Computed values

Calculations on a vacancy–hafnium defect pair (Vac_Ga–Hf_Ga) in beta-Ga2O3 (charge 0, spin 1, on the Ga site with 4 O at a mean 1.84 Å and the Ga site with 4 O at a mean 1.84 Å, about C2h symmetry, nucleus: O with 4 Ga at 1.88 to 2.10 Å, 2.77 Å from the atom with the most spin, mean of 4 alike) with HSE06 yield a smallest-magnitude principal value of the ¹⁷O hyperfine tensor of 0.39 MHz, a principal component of A(¹⁷O) with the second-largest magnitude of 0.40 MHz, a largest-magnitude principal value of the ¹⁷O hyperfine tensor of -6.12 MHz and a core-polarization contribution to the ¹⁷O isotropic hyperfine coupling constant of 1.67 MHz.
With HSE06, we obtain for a scandium–oxygen defect pair (Sc_Si–O_C) in 4H-SiC (space group P6_3mc) (4H polytype, charge 0, spin 1/2, on the hexagonal site of C and the quasi-cubic site of Si, about C1 symmetry, nucleus: O with 2 Si at 1.73 Å and 1 Sc at 2.05 Å, part of the defect, 2.54 Å from the atom with the most spin) a smallest-magnitude principal value of the ¹⁷O hyperfine tensor of -94.2 MHz, a principal component of A(¹⁷O) with the second-largest magnitude of -94.9 MHz, a largest-magnitude principal value of the ¹⁷O hyperfine tensor of -128 MHz and a core-polarization contribution to the ¹⁷O isotropic hyperfine coupling constant of 7.50 MHz.
Calculations on La on Hf's site next to Mg on Hf's site in HfZrO4 (space group Pc) (polar orthorhombic phase, Hf and Zr in alternate (001) planes, charge 0, spin 1/2, about C1 symmetry, nucleus: O with 2 Zr at 2.03 to 2.04 Å and 1 La at 2.36 Å, 2.61 Å from the atom with the most spin) with HSE06 (remark: a lower, rearranged state exists) yield a smallest-magnitude principal value of the ¹⁷O hyperfine tensor of -0.69 MHz, a principal component of A(¹⁷O) with the second-largest magnitude of -0.97 MHz, a largest-magnitude principal value of the ¹⁷O hyperfine tensor of -16.5 MHz and a core-polarization contribution to the ¹⁷O isotropic hyperfine coupling constant of 4.25 MHz.
Calculations on Fe on La's site in hexagonal La2O3 (space group P-3m1) (charge +1, spin 3, about Cs symmetry, nucleus: O with 5 La at 2.68 to 2.80 Å and 4 O at 2.97 to 3.02 Å, 3.31 Å from the atom with the most spin) with HSE06 yield a smallest-magnitude principal value of the ¹⁷O hyperfine tensor of 14.3 MHz, a principal component of A(¹⁷O) with the second-largest magnitude of 14.4 MHz, a largest-magnitude principal value of the ¹⁷O hyperfine tensor of -48.8 MHz and a core-polarization contribution to the ¹⁷O isotropic hyperfine coupling constant of 18.0 MHz.